Calculated properties

## amorphous multicomponent oxide with In, Ga and Zn cations in a mole ratio of 1:2:1, Ga atom (bonded to 4 O at 1.81 to 1.91 Å), undefected host, quenched structure no. 1
r²SCAN with semicore states results
remark: such values missed their lab check; a learned potential made the glass
quadrupole coupling C_Q of ⁷¹Ga: 32.3 MHz

## the gas-phase ion-pair formation e⁻ + SiCl2(NH3) → SiCl2⁻ + NH3⁺ + e⁻
ωB97M-V//ωB97X-D3(BJ) results
remark: not checked against measurements
thermochemical threshold energy at 0 K: 9.89 eV

## the reaction CH3NC(CH3)O* → CH3C(O)NCH2* + H* on Ru(10-15)
optB88-vdW//rev-vdW-DF2 results
remark: not checked against measurements
reaction energy (each species adsorbed separately): 0.04 eV

## reaction MoH2(cyclo[C(CH2CH2)CHCHCHCH])(EtCp)* → MoH2(EtCp)* + cyclo[C(CH2CH2)CHCHCHCH]* on Mo(110)
harmonic transition-state theory on RPBE//rev-vdW-DF2 results
log10 of the forward rate constant in s⁻¹ (200 °C): 9.6
log10 of the forward rate constant in s⁻¹ (300 °C): 10.2
log10 of the forward rate constant in s⁻¹ (400 °C): 10.7
log10 of the backward rate constant in s⁻¹ (300 °C, per site at unit coverages): 4.3

## hydrogen interstitial (H_i) in low-density amorphous InGaZnO4, density 4.75 g/cc, independent structural model 2 with 168 atoms
r²SCAN + transition-state theory results
remark: a learned potential made the glass; the activation energy is too high, to judge by measurements
activation energy of the defect's diffusivity (charge +1, 100 to 400 °C): 1.52 eV
log10 of the diffusivity's Arrhenius prefactor in cm²/s (charge +1, 100 to 400 °C): -1.3

## amorphous multicomponent oxide with In, Ga and Zn cations in a mole ratio of 5:1:3, O atom (bonded to 1 In and 3 Zn; 2.77 Å from the defect) at an O vacancy holding one H (charge -1; as H on metal; the missing O was bonded to 3 In and 1 Zn; nearest metals In at 1.9 Å, Zn at 2.3 Å, In at 2.3 Å, In at 2.5 Å and In at 3.7 Å)
LAK on r²SCAN geometries results
remark: such values missed their lab check; a learned potential made the glass; it may ionize in a larger cell; metals trap two of the electrons, and in HSE06 such forms are almost never as stable as charge +1
quadrupole coupling C_Q of ¹⁷O: 2.75 MHz

## α-quartz SiO2 (P3221), Hg on Si's site, net spin 1 μB at charge +1 and 0 μB at charge 0
HSE06 hybrid DFT results
remark: it has rearranged away from the named sites; the same atoms are lower as another defect; such values missed their lab check
relaxation energy (charge +1, from the geometry of charge 0): 0.83 eV
Huang Rhys factor (charge +1, from the geometry of charge 0): 21
effective phonon energy (charge +1, along the +1/0 configuration coordinate): 27 meV
relaxation energy (charge 0, from the geometry of charge +1): 1.06 eV
Huang Rhys factor (charge 0, from the geometry of charge +1): 25
effective phonon energy (charge 0, along the +1/0 configuration coordinate): 33 meV

## breakdown of Rh(C2H4)Cl2 already adsorbed on rhodium (111) into RhCl2* and C2H4*
rev-vdW-DF2 results
Rh-C distance in the transition state (breaking bond): 2.27 Å
magnitude of the transition state's imaginary frequency (rigid slab): 121 cm-1
net Bader charge on the adsorbate in the transition state: -0.54 e
zero-point correction to the forward barrier: -0.07 eV